Computed values

Calculations on Pt7Sr2 (space group R-3m) with r²SCAN yield a shortest Pt–Pt distance of 2.67 Å and a minimum strontium–platinum bond distance d_min of 3.14 Å.
Calculations on Zn2Sr2O2SeS (space group P3m1) with r²SCAN yield an energy separation ΔE to the next valence band of 0.00 eV.
With r2SCAN+U+rVV10, we obtain for AlCoKCl6 (space group C2) a formation energy relative to the convex hull of 50 meV/atom and a theoretical density of 2.48 g/cm^3.
Calculations on C30H24Cl6N4O8Zn2 (space group P-1) with r2SCAN+rVV10 yield a first-order pressure coefficient of the electronic gap of 28.6 meV/GPa, a computed derivative of the band gap with respect to ln V of -0.35 eV, a computed volume deformation potential of the minimum direct band gap of -0.36 eV and a bulk modulus of elasticity of 12.2 GPa.
Calculations on NpOBr (space group P4/nmm) with r2SCAN+rVV10 yield a splitting between the top valence band and the next same-spin band of 0.00 eV.
With HSE, we obtain for Na3Mg2P5O16 (space group P2/c) a computed minimum direct band gap of 7.00 eV and a computed fundamental gap including spin–orbit effects of 6.76 eV.
With r²SCAN, we obtain for Hf4AgAu (space group P4/mmm) a CIELAB lightness of 76, a redness (a*) of 0.00, a b* value of -1 and a CIELAB chroma C* of 1.
With r2SCAN + spin-orbit coupling, we obtain for CuPdRhFe (space group F-43m) an orbital moment of Fe for a-axis magnetisation of 0.050 Bohr magnetons, an orbital moment of Rh for a-axis magnetisation of 0.034 Bohr magnetons and an orbital moment of Pd for a-axis magnetisation of 0.021 Bohr magnetons.